Simulation summary

Within MACE-MPA-0 (machine-learned potential), bcc V (+0.75% biaxial strain in the (110) plane) is found to have a strain-induced change in total energy of 0.467 meV per atom and an average in-plane stress (tensile positive) of 0.731 GPa.
Cs2PbCl6 (Fm-3m) (+1.2% biaxial strain in the (001) plane) was studied in PBEsol, where its strain-induced change in total energy equals 0.440 meV per atom and its average in-plane stress (tensile positive) equals 0.183 GPa.
Within rVV10, half-Heusler CoSbTi (F-43m) (+2.4% biaxial strain in the (001) plane) is found to have a strain-induced change in total energy of 15.46 meV per atom and an average in-plane stress (tensile positive) of 5.995 GPa.
Within PBEsol, CsCl-type AuLu (+1.5% biaxial strain in the (001) plane) (remark: doubtful) is found to have a strain-induced change in total energy of 5.184 meV per atom.
AlAs (+4.5% uniaxial strain along [001], other dimensions held) was studied in LDA, where its strain-induced change in total energy equals 15.60 meV per atom and its uniaxial stress σ (positive in tension) equals 4.912 GPa.
hcp Ag (P6<sub>3</sub>/mmc) (+3% uniaxial strain along [1-100]) was studied in revPBE (remark: doubtful), where its strain-induced change in total energy equals 4.751 meV per atom.
AlBNAs (R3m) (-3% uniaxial strain along [0001], other dimensions held) was studied in PBEsol, where its strain-induced change in total energy equals 12.81 meV per atom and its uniaxial stress σ (positive in tension) equals -11.31 GPa.
macedonite (O<sub>3</sub>PbTi) (-1% biaxial strain in the (001) plane) was studied in PET-OMat-S (machine-learned potential) (remark: doubtful: it relaxed to a cell whose proportions differ from the given one's by over 8%), where its strain-induced change in total energy equals 1.465 meV per atom and its average in-plane stress (tensile positive) equals -1.675 GPa.
Within MACE-MPA-0 (machine-learned potential), ferroelectric NNaO<sub>2</sub> (+0.5% biaxial strain in the (010) plane) is found to have a strain-induced change in total energy of 0.092 meV per atom and an average in-plane stress (tensile positive) of 0.205 GPa.
GeC (R-3m) (+2.4% biaxial strain in the (0001) plane, other dimensions held) was studied in PBE+D3(BJ), where its strain-induced change in total energy equals 18.23 meV per atom and its average in-plane stress (tensile positive) equals 9.225 GPa.
NaCl-type BaS (+0.75% biaxial strain in the (111) plane) was studied in PBE, where its strain-induced change in total energy equals 0.738 meV per atom and its average in-plane stress (tensile positive) equals 0.521 GPa.
GaN (-3% uniaxial strain along [0001]) was studied in r2SCAN+D3(BJ), where its strain-induced change in total energy equals 11.67 meV per atom and its uniaxial stress σ (positive in tension) equals -10.37 GPa.